HSE06 predicts that Cu on Si's site in 4H-SiC [P63mc] (4H polytype, charge 0, spin 3/2, on the hexagonal site of Si, about C3v symmetry, nucleus: C with 4 Si at 1.88 to 1.89 Å, 4.75 Å from the atom with the most spin, mean of 3 alike) has a ¹³C hyperfine A-tensor eigenvalue closest to zero of 2.67 MHz, an A(¹³C) principal value (second largest in magnitude) of 2.77 MHz, a principal ¹³C hyperfine coupling constant of largest magnitude of 6.45 MHz and a core-polarization correction to the ¹³C Fermi-contact hyperfine coupling of -1.22 MHz.